With DFT-r2SCAN, we obtain for MgRh₃In₂ [P4/mmm] an interband ε2 (0.5 eV) of 28, an interband ε2 (0.75 eV) of 23, an interband ε2 (1 eV) of 26, an interband ε2 (1.25 eV) of 25, an interband ε2 (1.5 eV) of 23 and an interband ε2 (2 eV) of 18.